With r2SCAN, we obtain for a (001) film of ZrGe3 (about 10 Å thick, with Hf for the outermost Zr) a work function Φ of 4.41 eV.
With HSE06, we obtain for Ba$_2$Mn$_3$As$_2$O$_2$(1 0 0) surface in I4/mmm (5.9 Å film) (remark: not the ground state; doubtful) a work function Φ of 2.76 eV.
With PBEsol, we obtain for FeIr$_2$Pd(11$\bar{2}$0) surface in R3m (5.4 Å film) a work function Φ of 5.03 eV.
With HSE06, we obtain for a film with its surfaces parallel to the (101) planes of BaMg (about 12 Å thick, with La for the outermost Ba) a work function Φ of 3.23 eV.
With r2SCAN+SOC, we obtain for Cu$_3$Sn(1 1 1) surface in Pm$\bar{3}$m (11.0 Å film) a work function Φ of 4.53 eV.
Calculations on the (001) surface of Ni5Al in Pmmn (9.9 Å film) with PBEsol yield a work function Φ of 4.38 eV.
With SOGGA, we obtain for ZrAuGa(1 1 0) surface in Pnma (6.9 Å film) a work function Φ of 4.08 eV.
With PBEsol, we obtain for CoCuSn$_6$(10$\bar{1}$0) surface in R$\bar{3}$ (8.8 Å film) a work function Φ of 4.19 eV.
Calculations on the (110) surface of MnCo4 in I4/m (7.7 Å film) with PBEsol yield a work function Φ of 4.45 eV.
Calculations on the (11-20) surface of Mn2Fe5Co in P3m1 (4.9 Å film) with HSE06 (remark: doubtful: the cells may differ in a second way, such as a distortion that only some of them made, so their differences needn't come from the stated change) yield a work function Φ of 3.80 eV.
Calculations on Sr$_2$GdO$_4$(1 0 0) surface in Pbam (6.1 Å film) with PBEsol yield a work function Φ of 4.70 eV.
With r2SCAN, we obtain for the (010) surface of Sc6GeSe2S3 in C2/m (5.6 Å film) a work function Φ of 2.89 eV.
With PBEsol, we obtain for the (001) surface of TiNi4P2 in P42/mnm (8.8 Å film) a work function Φ of 4.78 eV.
Calculations on the (001) surface of Co6Cu in C2/m (14.7 Å film) with r2SCAN yield a work function Φ of 4.51 eV.
Calculations on CoCu$_5$Sn$_6$(11$\bar{2}$0) surface in R$\bar{3}$ (10.6 Å film) with BEEF-vdW yield a work function Φ of 4.52 eV.
Calculations on Ca$_5$RhPd$_4$(1 1 0) surface in P4/mmm (9.9 Å film) with r2SCAN yield a work function Φ of 3.06 eV.
Calculations on Sr$_4$Sb$_2$O(1 0 0) surface in I4mm (12.3 Å film) with SCAN+rVV10 (remark: doubtful) yield a work function Φ of 3.05 eV.
Calculations on Fe$_2$Ge(1 0 1) surface in I4/mmm (11.3 Å film) with r2SCAN yield a work function Φ of 3.82 eV.
With r2SCAN, we obtain for a film with its surfaces parallel to the (001) planes of CrRh$_2$ (about 11 Å thick, with Mo for the outermost Cr) a work function Φ of 4.95 eV.
With HSE06, we obtain for Hf$_3$Ni$_2$Si$_4$(1 1 0) surface in C2/m (10.7 Å film) a work function Φ of 3.72 eV.
With HSE06, we obtain for a film with its surfaces parallel to the (100) planes of TaNb$_8$ (about 10 Å thick, with Cr for the outermost Nb) (remark: doubtful: the result may owe much to the strain of another method's geometry) a work function Φ of 3.75 eV.
Calculations on La$_3$Cu$_2$Zn(1 1 0) surface in P4/mmm (7.7 Å film) with HSE06 yield a work function Φ of 2.92 eV.
Calculations on the (10-10) surface of TaWN in P31m (18.0 Å film) with PBEsol yield a work function Φ of 4.28 eV.
With PBEsol, we obtain for MgLaZnIn(1 1 0) surface in F$\bar{4}$3m (10.2 Å film) a work function Φ of 3.80 eV.